{"compound": "C32H36N8O2Tl2", "space_group": "No. 2", "method": "r2SCAN+rVV10", "thallium 6s occupation number per atom": 1.2, "centroid of the occupied Tl 6s PDOS (E_VBM = 0) [eV]": -4.49, "thallium 6p occupation number per atom": 0.9, "centroid of the occupied Tl 6p PDOS (E_VBM = 0) [eV]": -2.29, "carbon 2p occupation number per atom": 2.9, "centroid of the occupied C 2p PDOS (E_VBM = 0) [eV]": -3.82}
{"compound": "Y2Co5Ni5", "space_group": "Pmmm", "method": "r2SCAN meta-GGA", "yttrium 4d occupation number per atom": 2.3, "DOS-weighted average of E − E_F over occupied Y 4d states [eV]": -2.86, "cobalt 3d occupation number per atom": 7.7, "DOS-weighted average of E − E_F over occupied Co 3d states [eV]": -2.85, "nickel 3d occupation number per atom": 8.8, "DOS-weighted average of E − E_F over occupied Ni 3d states [eV]": -2.20}
{"compound": "Al1 O1 Sr3", "space_group": "No. 221", "method": "r2SCAN+rVV10", "aluminum 3p occupation number per atom": 3.5, "DOS-weighted average of E − E_F over occupied Al 3p states [eV]": -0.75, "oxygen 2p occupation number per atom": 5.4, "DOS-weighted average of E − E_F over occupied O 2p states [eV]": -4.06}
{"compound": "orthorhombic perovskite LaScO3", "method": "r2SCAN meta-GGA", "lanthanum 5d occupation number per atom": 1.2, "centroid of the occupied La 5d PDOS (E_VBM = 0) [eV]": -2.07, "lanthanum 4f occupation number per atom": 0.2, "centroid of the occupied La 4f PDOS (E_VBM = 0) [eV]": -1.19, "scandium 3d occupation number per atom": 1.2, "centroid of the occupied Sc 3d PDOS (E_VBM = 0) [eV]": -2.09}
{"compound": "Ga2 N3 Ti5", "space_group": "No. 166", "method": "r2SCAN meta-GGA", "gallium 4s occupation number per atom": 1.2, "DOS-weighted average of E − E_F over occupied Ga 4s states [eV]": -6.37, "gallium 4p occupation number per atom": 2.3, "DOS-weighted average of E − E_F over occupied Ga 4p states [eV]": -3.02, "titanium 3d occupation number per atom": 2.7, "DOS-weighted average of E − E_F over occupied Ti 3d states [eV]": -2.87}
{"compound": "CsLiSrBr4", "space_group": "P21/m", "method": "r2SCAN+rVV10", "cesium 5p occupation number per atom": 6.0, "centroid of the occupied Cs 5p PDOS (E_VBM = 0) [eV]": -6.66, "bromine 4p occupation number per atom": 5.8, "centroid of the occupied Br 4p PDOS (E_VBM = 0) [eV]": -1.17}
{"compound": "Tc3Se4F", "space_group": "P-1", "method": "r2SCAN+rVV10", "technetium 4d occupation number per atom": 5.7, "centroid of the occupied Tc 4d PDOS (E_VBM = 0) [eV]": -3.14, "selenium 4p occupation number per atom": 4.2, "centroid of the occupied Se 4p PDOS (E_VBM = 0) [eV]": -3.15, "fluorine 2p occupation number per atom": 5.6, "centroid of the occupied F 2p PDOS (E_VBM = 0) [eV]": -4.09}
{"compound": "Ca3La2Sn4", "space_group": "P21/c", "method": "r2SCAN meta-GGA", "tin 5p occupation number per atom": 3.5, "centroid of the occupied Sn 5p PDOS (E_VBM = 0) [eV]": -1.67}
{"compound": "Cs2 F6 K1 Tl1", "space_group": "No. 12", "method": "r2SCAN meta-GGA", "cesium 5p occupation number per atom": 5.9, "centroid of the occupied Cs 5p PDOS (E_VBM = 0) [eV]": -4.84, "potassium 3p occupation number per atom": 6.0, "centroid of the occupied K 3p PDOS (E_VBM = 0) [eV]": -9.36, "thallium 6s occupation number per atom": 0.6, "centroid of the occupied Tl 6s PDOS (E_VBM = 0) [eV]": -4.13}
{"compound": "Bi2 Ca4 Te1", "space_group": "No. 122", "method": "r2SCAN+rVV10", "tellurium 5p occupation number per atom": 5.3, "centroid of the occupied Te 5p PDOS (E_VBM = 0) [eV]": -3.09}
{"compound": "F9 K3 Sn1", "space_group": "No. 15", "method": "r2SCAN meta-GGA", "fluorine 2p occupation number per atom": 5.5, "centroid of the occupied F 2p PDOS (E_VBM = 0) [eV]": -1.12}
{"compound": "Fe1 Ni14 Ta1", "space_group": "No. 123", "method": "r2SCAN meta-GGA", "tantalum 5d occupation number per atom": 4.2, "DOS-weighted average of E − E_F over occupied Ta 5d states [eV]": -3.68, "iron 3d occupation number per atom": 6.5, "DOS-weighted average of E − E_F over occupied Fe 3d states [eV]": -3.76, "nickel 3d occupation number per atom": 8.8, "DOS-weighted average of E − E_F over occupied Ni 3d states [eV]": -2.28}
{"compound": "PtCOI2", "space_group": "C2/c", "method": "r2SCAN+rVV10", "platinum 5d occupation number per atom": 8.7, "centroid of the occupied Pt 5d PDOS (E_VBM = 0) [eV]": -2.97, "carbon 2p occupation number per atom": 2.1, "centroid of the occupied C 2p PDOS (E_VBM = 0) [eV]": -7.03, "oxygen 2p occupation number per atom": 4.3, "centroid of the occupied O 2p PDOS (E_VBM = 0) [eV]": -6.79}
{"compound": "Ag3 Fr1 S2", "space_group": "No. 164", "method": "r2SCAN+rVV10", "silver 4d occupation number per atom": 9.7, "centroid of the occupied Ag 4d PDOS (E_VBM = 0) [eV]": -3.73, "sulfur 3p occupation number per atom": 4.9, "centroid of the occupied S 3p PDOS (E_VBM = 0) [eV]": -2.37}
{"compound": "La1 Si1 V1", "space_group": "No. 129", "method": "r2SCAN meta-GGA", "silicon 3p occupation number per atom": 3.0, "DOS-weighted average of E − E_F over occupied Si 3p states [eV]": -2.39}
{"compound": "Al1 Ba2 Ge1 Pt6", "space_group": "No. 12", "method": "r2SCAN meta-GGA", "barium 5p occupation number per atom": 6.0, "DOS-weighted average of E − E_F over occupied Ba 5p states [eV]": -13.06, "platinum 5d occupation number per atom": 9.2, "DOS-weighted average of E − E_F over occupied Pt 5d states [eV]": -2.91, "aluminum 3p occupation number per atom": 2.3, "DOS-weighted average of E − E_F over occupied Al 3p states [eV]": -3.28}
{"compound": "Cu1 O9 Se3", "space_group": "No. 9", "method": "r2SCAN+U", "copper 3d occupation number per atom": 9.1, "centroid of the occupied Cu 3d PDOS (E_VBM = 0) [eV]": -3.04, "selenium 4p occupation number per atom": 1.7, "centroid of the occupied Se 4p PDOS (E_VBM = 0) [eV]": -5.07, "oxygen 2p occupation number per atom": 4.8, "centroid of the occupied O 2p PDOS (E_VBM = 0) [eV]": -2.55}
{"compound": "Ni2 Ti3 W1", "space_group": "No. 123", "method": "r2SCAN meta-GGA", "titanium 3d occupation number per atom": 2.9, "DOS-weighted average of E − E_F over occupied Ti 3d states [eV]": -2.06, "tungsten 5d occupation number per atom": 5.2, "DOS-weighted average of E − E_F over occupied W 5d states [eV]": -2.02, "nickel 3d occupation number per atom": 8.8, "DOS-weighted average of E − E_F over occupied Ni 3d states [eV]": -2.48}
{"compound": "Ca1 Li2 O4 Ti1", "space_group": "No. 121", "method": "r2SCAN meta-GGA", "titanium 3d occupation number per atom": 2.1, "centroid of the occupied Ti 3d PDOS (E_VBM = 0) [eV]": -2.18, "oxygen 2p occupation number per atom": 5.1, "centroid of the occupied O 2p PDOS (E_VBM = 0) [eV]": -1.50}
{"compound": "As2 Au1 Ba4 Bi2", "space_group": "No. 12", "method": "r2SCAN+rVV10", "barium 5p occupation number per atom": 6.0, "DOS-weighted average of E − E_F over occupied Ba 5p states [eV]": -14.27, "gold 5d occupation number per atom": 9.7, "DOS-weighted average of E − E_F over occupied Au 5d states [eV]": -5.15, "bismuth 6s occupation number per atom": 1.9, "DOS-weighted average of E − E_F over occupied Bi 6s states [eV]": -10.68}
{"compound": "La2 Pt4 Rh1 Sn3", "space_group": "No. 115", "method": "r2SCAN meta-GGA", "platinum 5d occupation number per atom": 9.0, "DOS-weighted average of E − E_F over occupied Pt 5d states [eV]": -3.70, "tin 5s occupation number per atom": 1.4, "DOS-weighted average of E − E_F over occupied Sn 5s states [eV]": -8.19, "tin 5p occupation number per atom": 2.7, "DOS-weighted average of E − E_F over occupied Sn 5p states [eV]": -3.65}
{"compound": "Ba2 S1", "space_group": "No. 136", "method": "r2SCAN+rVV10", "barium 5p occupation number per atom": 6.0, "DOS-weighted average of E − E_F over occupied Ba 5p states [eV]": -14.68, "sulfur 3p occupation number per atom": 5.5, "DOS-weighted average of E − E_F over occupied S 3p states [eV]": -3.96}
{"compound": "Cd3 Se2 Te1", "space_group": "No. 43", "method": "r2SCAN+rVV10", "selenium 4p occupation number per atom": 5.2, "centroid of the occupied Se 4p PDOS (E_VBM = 0) [eV]": -2.21}
{"compound": "B2 N3 Ni2 Y3", "space_group": "No. 139", "method": "r2SCAN meta-GGA", "yttrium 4d occupation number per atom": 1.6, "DOS-weighted average of E − E_F over occupied Y 4d states [eV]": -3.63, "nickel 3d occupation number per atom": 8.7, "DOS-weighted average of E − E_F over occupied Ni 3d states [eV]": -2.54, "boron 2p occupation number per atom": 2.3, "DOS-weighted average of E − E_F over occupied B 2p states [eV]": -4.63}
{"compound": "Ga1 Y2 Zn2", "space_group": "No. 12", "method": "r2SCAN meta-GGA", "yttrium 4d occupation number per atom": 2.3, "DOS-weighted average of E − E_F over occupied Y 4d states [eV]": -1.72, "zinc 3d occupation number per atom": 9.9, "DOS-weighted average of E − E_F over occupied Zn 3d states [eV]": -7.27, "gallium 4s occupation number per atom": 1.3, "DOS-weighted average of E − E_F over occupied Ga 4s states [eV]": -6.54}
{"compound": "Co1 Hf1 Ni2", "space_group": "No. 123", "method": "r2SCAN meta-GGA", "hafnium 5d occupation number per atom": 3.3, "DOS-weighted average of E − E_F over occupied Hf 5d states [eV]": -3.22, "cobalt 3d occupation number per atom": 7.9, "DOS-weighted average of E − E_F over occupied Co 3d states [eV]": -1.88, "nickel 3d occupation number per atom": 8.8, "DOS-weighted average of E − E_F over occupied Ni 3d states [eV]": -2.27}
{"compound": "Ca4Mg3Au", "space_group": "P4/mmm", "method": "r2SCAN meta-GGA", "gold 5d occupation number per atom": 9.9, "DOS-weighted average of E − E_F over occupied Au 5d states [eV]": -4.61}
{"compound": "La3IrIn3Ge2", "space_group": "P-62m", "method": "r2SCAN meta-GGA", "germanium 4p occupation number per atom": 2.9, "DOS-weighted average of E − E_F over occupied Ge 4p states [eV]": -2.39}
{"compound": "La1 P2 S6 Tl1", "space_group": "No. 14", "method": "r2SCAN+rVV10", "phosphorus 3p occupation number per atom": 2.9, "sulfur 3p occupation number per atom": 4.5, "centroid of the occupied S 3p PDOS (E_VBM = 0) [eV]": -2.32}
{"compound": "Ca1 Si8 Y3", "space_group": "No. 115", "method": "r2SCAN meta-GGA", "yttrium 4d occupation number per atom": 2.2, "DOS-weighted average of E − E_F over occupied Y 4d states [eV]": -3.02, "silicon 3p occupation number per atom": 3.0, "DOS-weighted average of E − E_F over occupied Si 3p states [eV]": -4.46}
{"compound": "ordered Ba0.5Ca0.5ZnGe", "space_group": "No. 164", "method": "r2SCAN meta-GGA", "germanium 4p occupation number per atom": 4.3, "DOS-weighted average of E − E_F over occupied Ge 4p states [eV]": -2.15}
{"compound": "Cs2SrCeO4", "space_group": "P2/m", "method": "r2SCAN meta-GGA", "cesium 5p occupation number per atom": 5.9, "centroid of the occupied Cs 5p PDOS (E_VBM = 0) [eV]": -8.06, "cerium 5d occupation number per atom": 1.5, "centroid of the occupied Ce 5d PDOS (E_VBM = 0) [eV]": -1.72, "cerium 4f occupation number per atom": 0.9, "centroid of the occupied Ce 4f PDOS (E_VBM = 0) [eV]": -0.64}